Computed values

reaction C2* → 2 C* on Al/Co-terminated CoAl(110) precovered with 14.3 Al per nm², 0.91 nm² cell | RPBE//rev-vdW-DF2 (remark: the surface itself rearranges; the barrier may be too high, as the path starts above the reactants' lowest state) | reverse barrier height, Eb,rev, from products at infinite separation on the surface 1.59 eV
Al7BN8 in Cm, Fe_B, an ordered alloy | DD-RSH-CAM | nearest-neighbour Fe–N distance, charge state +1 1.94 Å | iron displacement from the lattice site in the +1 charge state 0.15 Å | nearest-neighbour Fe–N distance, charge state 0 1.98 Å | iron displacement from the lattice site in the 0 charge state 0.09 Å | nearest-neighbour Fe–N distance, charge state -1 2.08 Å | iron displacement from the lattice site in the -1 charge state 0.11 Å
hydroxylated α-Al2O3(0001) (5.1 terminal OH nm⁻², 5.1 bridging OH nm⁻²), reaction O-H* + InMe3 → O-InMe2* + CH4 (first ligand exchange), 1.37 nm² cell | r2SCAN+rVV10 | TS bond length of the new H-C bond 1.50 Å | TS bond length of the new In-O bond 2.31 Å | saddle-point distance R(O···H) of the bond broken in the reaction 1.19 Å | saddle-point distance R(In···C) of the bond broken in the reaction 2.37 Å | lower bound on the imaginary frequency of the transition state 1054 cm^-1
H2 on the CH3-modified Al3Ti(110) slab (aluminum termination, initial CH3 surface density 8.6 per nm²), 1.4 nm² cell | optB88-vdW//rev-vdW-DF2 (remark: the same calculation in rev-vdW-DF2 missed its lab check on clean surfaces; the layer has a lower arrangement that the search missed; the layer is metastable) | adsorption energy E_ads (negative = bound) -0.08 eV | change in E_ads with respect to the pristine surface (positive = less strongly bound) -0.02 eV
gaseous GeMe2(iPr), name: isopropyldimethylgermanium | G0W0@ωB97X-D3(BJ)//ωB97X-D3(BJ) (remark: not checked against measurements) | binding energy of occupied level 1 counted down from the HOMO, degenerate levels counted once 7.4 eV | binding energy of occupied level 2 counted down from the HOMO, degenerate levels counted once 9.6 eV | binding energy of occupied level 3 counted down from the HOMO, degenerate levels counted once 9.9 eV | binding energy of occupied level 4 counted down from the HOMO, degenerate levels counted once 10.4 eV | binding energy of occupied level 5 counted down from the HOMO, degenerate levels counted once 10.6 eV | binding energy of occupied level 6 counted down from the HOMO, degenerate levels counted once 12.2 eV
reaction TiF4* → TiF3* + F* on Al-terminated γ-TiAl(110) precovered with 6.6 C2H5 per nm², 1.37 nm² cell | harmonic transition-state theory on optB88-vdW//rev-vdW-DF2 (remark: the same calculation in rev-vdW-DF2 missed its lab check on clean surfaces' barriers; the surface itself rearranges; the layer rearranges into a higher form than its reference, and a lower one may exist; may include a further rebuilding of the surface; may be too fast, as any rise to the separated fragments isn't counted) | base-10 logarithm of the forward reaction rate constant in s⁻¹ at 200 °C 11.1 | base-10 logarithm of the forward reaction rate constant in s⁻¹ at 300 °C 11.4 | base-10 logarithm of the forward reaction rate constant in s⁻¹ at 400 °C 11.6
amorphous In-Ga oxide (In:Ga = 2:1), O atom (bonded to 2 In and 1 Ga; 2.93 Å from the defect) at an O vacancy holding one H (charge +1; as H on metal; the missing O was bonded to 1 In and 2 Ga; nearest metals Ga at 1.8 Å, Ga at 2.0 Å, In at 2.6 Å, In at 3.3 Å and In at 3.3 Å) | LAK on r2SCAN geometries (remark: such values missed their lab check; a learned potential made the glass) | ¹⁷O quadrupole coupling constant (C_Q) 5.68 MHz
Si(100)-(2×1) with F-saturated dimers (1 F on each dimer Si), one impact of a neutral 35 eV Ar atom, incident along the normal, aimed at a point 0.1 Å from the highest atom, which is F, on a line that passes 0.11 Å from F 1.5 Å above the top and 0.60 Å from Si at the top, slab at 0 K, depths below the host's highest atom, negative above it | r2SCAN molecular dynamics (remark: one trajectory, not a mean) | distance from the impinging particle to its closest neighbor after 66.1 fs of simulation time 3.20 Å | distance from the impinging particle to its closest neighbor after 105 fs of simulation time 2.83 Å | distance from the impinging particle to its closest neighbor after 188.7 fs of simulation time 3.06 Å | distance from the impinging particle to its closest neighbor after 272.4 fs of simulation time 3.11 Å | distance from the impinging particle to its closest neighbor after 353.4 fs of simulation time 2.62 Å | distance from the impinging particle to its closest neighbor after 437.4 fs of simulation time 3.42 Å
zinc-blende CdTe in F-43m, Cl on Te's site next to In on Cd's site, charge 0, atom: Cd with 1 Cl at 2.75 Å and 3 Te at 2.80 to 2.82 Å, 2.8 Å from the defect | r2SCAN ΔSCF (remark: such values missed their lab check, which had only other elements) | ΔBE(Cd 3d) vs. defect-free bulk 0.28 eV | initial-state component of the cadmium 3d XPS chemical shift, referenced to the defect-free host 0.18 eV | final-state contribution to the Cd 3d core-level shift relative to the perfect crystal 0.10 eV
Sn at the Σ11 (113)[1-10] symmetric tilt grain boundary in fcc Rh, substituting for Rh, 1.19 solute atoms per nm² | DFT (r2SCAN) | minimum Sn-Rh distance 2.73 Å | Bader charge qB of the Sn impurity 0.86 e | change in grain boundary normal expansion with respect to the clean boundary 0.04 Å
Si0.5Ge0.5(100) with all dimers as OH–Si–Ge–H, alternating in orientation along the row, surface Si atom (bonded to O and Ge, and to F and Cl of the adsorbate; 0.5 Å above the adsorbate-free surface's top heavy atom) beside reacted ClF3 (split into Cl (on Si) and 3 × F (on Si)), coverage 0.82 per nm² | r2SCAN on r2SCAN+rVV10 geometries (remark: one random arrangement of the alloy; other products may be lower) | ground-state QTAIM charge of Si 2.40 e | Si Bader charge (core-hole state, incl. hole charge) 2.10 e
SiH2I2(ads) → SiHI2(ads) + H(ads) on Si-terminated CoSi2(111), CH2CHCH2-precovered at 6.3 nm⁻², 1.12 nm² cell | harmonic transition-state theory on RPBE//rev-vdW-DF2 (remark: the surface itself rearranges; the layer rearranges into a higher form than its reference, and a lower one may exist; the search may have missed a lower arrangement of the layer; the barrier may be too low, as DFT didn't follow the whole path; may be too fast, as any rise to the separated fragments isn't counted; the reactant is unbound in this method, so this means little) | base-10 logarithm of the forward reaction rate constant in s⁻¹ at 200 °C -14.0 | base-10 logarithm of the forward reaction rate constant in s⁻¹ at 300 °C -9.3 | base-10 logarithm of the forward reaction rate constant in s⁻¹ at 400 °C -6.0
HfSiO4 glass, reaction Si-O + HCl → Si-Cl + H-O of one molecule with one Si-O bond, at one 1.62 Å bond picked as typical, with the attacked Si bonded to 4 O, and the leaving O to 2 Si at an angle of 138° to the bond, with the molecule beside it, before it reacts | r2SCAN+rVV10 (remark: a learned potential made the glass; other bonds change too) | Si···O separation of the attacked centre and the leaving atom 1.66 Å | distance of the molecule's chlorine atom from the attacked silicon atom 3.43 Å | separation of the migrating hydrogen from the molecule-derived chlorine 1.34 Å | separation between the departing oxygen and the hydrogen being transferred 1.53 Å
hafnium oxide in Pca2_1, Sr_Hf–Sr_Hf complex, charge -1, spin 1/2, about C1 symmetry, nucleus: Sr with 8 O at 2.31 to 3.12 Å, part of the defect, 3.35 Å from the atom with the most spin | hybrid DFT (HSE06) (remark: the electron may be partly the host's own; the isotropic part lacks core polarization) | isotropic ⁸⁷Sr hyperfine coupling constant 0.02 MHz | ⁸⁷Sr anisotropic hyperfine coupling b (A∥ = a + 2b) -0.05 MHz
CH2CH2OH adsorbed on Ru(0001) precovered with 2.9 tmm per nm², 1.02 nm² cell, tmm: trimethylenemethane | rev-vdW-DF2 (remark: this method missed its lab check on clean surfaces) | ΔEf (vs. CH4(g), H2O(g), H2(g)) 2.20 eV | change in E_ads with respect to the pristine surface (positive = less strongly bound) 1.01 eV
amorphous Ga2O3, Ga atom (bonded to 4 O; 3.34 Å from the defect) at an O vacancy holding one H (charge +1; as H on metal; the missing O was bonded to 3 Ga; nearest metals Ga at 1.7 Å, Ga at 2.1 Å, Ga at 2.3 Å, Ga at 3.3 Å and Ga at 3.3 Å) | HSE06 on r2SCAN geometries (remark: such values missed their lab check; a learned potential made the glass; the sign means little, as η is near 1) | nuclear quadrupole coupling constant C_Q of ⁷¹Ga 18.5 MHz